Formula	Space group	System	Functional	Result
Mg$_{2}$Zn$_{3}$Se$_{3}$Te$_{2}$	Cm	neutral tellurium on the selenium site (site 3 of 3), 30-atom cell	SCAN+rVV10	calculated widest gap near the Fermi level 1.904 eV; calculated gap between filled and empty levels 1.904 eV
NaSc2BiO6	R3	neutral Bi vacancy, 40-atom cell	DFT (PBEsol)	net spin moment of the cell 5 μB; largest spin moment on one atom 0.588 μB